Cs3K3CoF8 (C2/m) / r²SCAN+U / volume per atom 22 Å^3/atom
orthorhombic SrCa5Au6 (Cmmm) / DFT-r2SCAN / 4d-projected local density of states at the Fermi level per eV per strontium atom 0.93 / 3d-projected local density of states at the Fermi level per eV per calcium atom 0.67 / 5d-projected local density of states at the Fermi level per eV per gold atom 0.050
tetragonal Cs2WBr2F4 (I4/mmm) / r²SCAN+U+rVV10 / ⟨μ_spin(W)⟩ including induced moments 2 Bohr magnetons
HfPd2Cu (I4/mmm) / DFT-r2SCAN / formation energy from the elements -0.6 eV/atom
cerussite (PbCO3) (Pnma) / r²SCAN shifted to the HSE06 gap / long-wavelength refractive index 1.96 / electronic contribution to the dielectric constant 3.86 / index of refraction at 589 nm 2.01 / Δn(λ → ∞) 0.234 / Δn(589 nm) 0.256 / reciprocal dispersive power 31; vs observed: refractive index = 1.98 (cerussite, at 589 nm, mean over polarisations), size of the birefringence = 0.274 (cerussite, single crystal, at 589 nm)
tetragonal Ag2Zn (I4/mmm) / DFT-r2SCAN / mean atoms-in-molecules (AIM) charge on Ag -0.16 e / mean atoms-in-molecules (AIM) charge on Zn 0.33 e
orthorhombic HfRhPdAu (Pmmm) / DFT-r2SCAN / intraband plasma frequency 2.52 eV / Fermi velocity vF (rms) 5.41 ×10⁵ m/s / product of resistivity and mean free path 52.2 ×10⁻¹⁶ Ω m² / minimum unscreened plasma frequency 2.46 eV / Drude plasma energy (maximum over directions) 2.60 eV / ρ × λ (best axis) 49.7 ×10⁻¹⁶ Ω m²
rhombohedral LaYPS (R3m) / DFT-r2SCAN / average interband ε₂ between 800 and 2500 nm 1.5